Simulation summary

When CsPt2S3 [#166] is calculated with r2SCAN, the volume per atom is 26.0 Å3/atom.